Simulation summary

## Cs3OCl (space group P63/mmc)
PBE results
elastic tensor component C11: 18.29 GPa
elastic tensor component C12: 6.44 GPa
elastic tensor component C13: 3.22 GPa
elastic tensor component C33: 25.65 GPa
elastic tensor component C44: -3.27 GPa
highest zone-center phonon frequency of the computed cell: 312.7 1/cm

## InGa2P3 (space group Imm2), Si substituting for P (next to 2 Ga and 2 In), under -1% of biaxial strain in the (001) plane (on the ordered crystal's own axes), 16.7% Si
WC results
calculated largest eigenvalue gap in the neighborhood of the Fermi level: 0.615 eV
calculated HOMO-LUMO gap: 0.000 eV

## InGaAlSb2As (space group C2)
revPBE+D3(BJ) results
remark: doubtful: it includes the strain energy of another functional's geometry
formation enthalpy: -0.1 eV per atom

## Ni3Sn (space group Pmmn), (100) surface, 8.4 Å film
PET-OMAD-S (machine-learned potential) results
γ_surf: 1.6 J/m^2

## AgBiOCl2 (space group Cmcm), isolated sheet, layer count 2
LDA results
remark: doubtful: the cells may differ in a second way, such as a distortion that only some of them made, so their differences needn't come from the stated change
ionization energy: 4.9 eV

## zirconium trialuminide (space group C2/m), In_Al (site 2 of 3), 1 of 24 replaced
SCAN results
density of electronic states g(E) within roughly 0.4 eV on either side of the Fermi level: 0.249 states/eV per atom

## Mo2SSe3 (space group P3m1), I_Se (site 1 of 3), 1 of 12 replaced
r²SCAN+D3(BJ) results
a-axis length: 3.277 angstrom
unit-cell parameter c: 12.96 angstrom
mean distance between the dopant and its 3 nearest neighbours: 2.771 angstrom
ΔV_atom/V_atom: 1.652 %

## Ta2WS6 (space group Cm)
PBEsol results
density of electronic states g(E) within roughly 0.2 eV on either side of the Fermi level: 0.525 states/eV per atom